Calculated properties

## Co native oxide surface model: wurtzite CoO(0001), 5.7 OH/nm², all bridging, tetrakis(dimethylamido)hafnium adsorbed on a full inhibitor layer of butylphosphonic acid (bound by BuPO3H2 → PC4H10O3* + H*; 2.8 per nm²), less one molecule per cell,, supercell area of 1.40 nm²
r²SCAN+rVV10 results
nearest-neighbour distance from the molecule's N to inhibitor H: 1.86 Å
shortest distance from the molecule's Hf to the surface's O: 2.31 Å
Hf height of the precursor above the pristine layer's top heavy atom: -1.5 Å
q_Bader of the adsorbed molecule: 0.05 e